Simulation summary

Within DFT (r2SCAN), an O atom (neighbours Ga at 1.88 Å (which has 4 O), In at 2.12 Å (5 O), In at 2.20 Å (6 O); 3.09 Å from the defect) at an O vacancy holding one H (charge -1; as H on metal; the missing O was bonded to 1 In and 2 Ga; nearest metals Ga at 1.6 Å, In at 2.3 Å, Ga at 2.6 Å, Zn at 3.5 Å and Ga at 3.5 Å) in amorphous InGaZnO4 of low density (5.53 g/cm³) (remark: such values missed their lab check; a learned potential made the glass; metals trap two of the electrons, and in HSE06 such forms are almost never as stable as charge +1; includes a lasting rearrangement of the glass) is found to have a ¹⁷O quadrupole coupling C_Q (eQV_zz/h) of 4.81 MHz and an electric-field-gradient (EFG) asymmetry η of 0.85.